Simulation summary

CoTiAs2 (space group P-3m1) by r²SCAN -> maximum local magnetic moment 0.77 μB, magnetization 0.23 T, magnitude of the spin polarisation P at the Fermi energy 62 %, energy advantage of parallel spin alignment over the best alternative arrangement 17 meV per magnetic atom
(H3O)Ge2H2Br (space group P3m1) by r²SCAN+rVV10 -> mass density 3.07 g/cm³, crystal binding energy relative to isolated atoms 3.05 eV atom⁻¹
Au2CuKS2 (space group P21/m) by HSE06 -> calculated band-gap energy 1.93 eV
MoNbO5Br (space group Cm) by r²SCAN+rVV10 -> mass density 4.72 g/cm³, decomposition energy (negative if stable) 64 meV atom⁻¹, crystal binding energy relative to isolated atoms 5.75 eV atom⁻¹
ZrAuTlTe3 (space group Cmc21) by r²SCAN -> ε_∞ 14.30, wavenumber of the softest optical phonon 19 cm^-1, top of the phonon spectrum at Γ with the LO–TO correction applied 209 cm^-1, average Born effective charge of Tl 2.54 e, largest principal refractive index 4.08
Ti3K2O7 (space group P21/m) by r²SCAN+rVV10 -> ΔH_f -3.09 eV atom⁻¹
TaCdSbO6 (space group P312) by a calculation of effective masses (r²SCAN on HSE06's structure, without spin-orbit coupling) -> m_h* along the lightest direction 1.43 m₀, m_h* along the heaviest direction 4.15 m₀, energy separation between the highest and second-highest valence bands at the VBM k-point 0.33 eV, closest approach in energy of the next band to the lowest conduction band in the vicinity of the CBM 1.58 eV, smallest separation ΔE_min to the next band for near-edge hole states 0.12 eV
RbAuS (space group Cmcm), gap: HSE06, wavelength: 589, thickness: 500 by r²SCAN+rVV10 with independent particles and HSE06's gap, where absorption reaches 1 per μm (remark: by direct transitions alone, 0.55 eV above the indirect gap) -> optical absorption edge taken at α = 1 μm⁻¹ 3.42 eV
BaN (space group C2/m) by HSE06 -> calculated band-gap energy 0.00 eV
BiRbO2 (space group Ima2) by r²SCAN -> net spin moment 0.00 μ_B/atom
Sr3AsCl3 (space group Pm-3m) by HSE06 -> calculated min. direct gap 2.48 eV, mass density 3.25 g/cm³, decomposition energy (negative if stable) -8 meV atom⁻¹
TlNbZrC (space group P63mc) by r²SCAN -> net spin moment 0.00 μ_B/atom
YSCl (space group Pmmn) by HSE06 -> calculated min. direct gap 3.93 eV
HgBaGe (space group P-6m2) by r²SCAN, from the optical spectrum -> plasma frequency of the Drude term 1.55 eV
Zr2NH (space group P3m1) by PBEsol -> ΔH_f -1.30 eV atom⁻¹
OsOCl2 (space group Immm) by r²SCAN -> volume 19.3 Å³ per atom
Ga4MgYb (space group P-6m2) by r²SCAN -> ΔH_f -0.45 eV atom⁻¹
BiAuTi6 (space group Pm-3) by linear response in PBEsol -> electron-phonon coupling strength 0.39
ordered Hf0.5Ti0.5Ru (space group P4/mmm) by r²SCAN -> resistivity ρ at 300 K 5.4 uOhm cm
HgNaSb (space group F-43m) by PET-OMAD, Reuss's bound at 300 K (on a structure that the potential relaxed and DFT didn't) -> K_R (300 K, MLIP) 32 GPa
InLaCaBr6 (space group P-6) by HSE06 -> calculated min. direct gap 3.50 eV
tetragonal ZrBaS3 by r²SCAN+rVV10 -> volume 24.8 Å³ per atom
CoW2P3 (space group R-3m) by r²SCAN -> net spin moment 0.00 μ_B/atom
SnBaRb2F6 (space group R3) by r²SCAN -> volume 20.7 Å³ per atom